* Al11O15N (#1): diffusion Monte Carlo on cohesion (with LDA's fixed nodes) atomisation energy per atom calculated with diffusion QMC 6.35 eV per atom
* potassium dithionate (#150): diffusion Monte Carlo on cohesion (with LDA's fixed nodes) atomisation energy per atom calculated with diffusion QMC 4.15 eV per atom
* NaSbTe2 (#166): diffusion Monte Carlo on cohesion (with LDA's fixed nodes) atomisation energy per atom calculated with diffusion QMC 2.58 eV per atom
* ordered BeSe0.5S0.5 (#115): diffusion Monte Carlo on cohesion (with LDA's fixed nodes) atomisation energy per atom calculated with diffusion QMC 4.17 eV per atom
* BeAl2SiN4 (#7): diffusion Monte Carlo on cohesion (with LDA's fixed nodes) atomisation energy per atom calculated with diffusion QMC 5.83 eV per atom
* BaSeF (Cmce): diffusion Monte Carlo on cohesion (with LDA's fixed nodes) atomisation energy per atom calculated with diffusion QMC 4.68 eV per atom
* Ba3SrI8 (Pm): diffusion Monte Carlo on cohesion (with LDA's fixed nodes) atomisation energy per atom calculated with diffusion QMC 3.67 eV per atom
* NaBaTeF (#129): diffusion Monte Carlo on cohesion (with LDA's fixed nodes) atomisation energy per atom calculated with diffusion QMC 4.09 eV per atom
* Ba2MgP2 (#36): diffusion Monte Carlo on cohesion (with LDA's fixed nodes) atomisation energy per atom calculated with diffusion QMC 3.56 eV per atom
* carlfriesite (CaTe3O8): diffusion Monte Carlo on cohesion (with LDA's fixed nodes) atomisation energy per atom calculated with diffusion QMC 3.90 eV per atom
* K3BAs2 (#15): diffusion Monte Carlo on cohesion (with LDA's fixed nodes) atomisation energy per atom calculated with diffusion QMC 2.93 eV per atom
* C6H3O4N2Cl (#15): diffusion Monte Carlo on cohesion (with LDA's fixed nodes) atomisation energy per atom calculated with diffusion QMC 4.66 eV per atom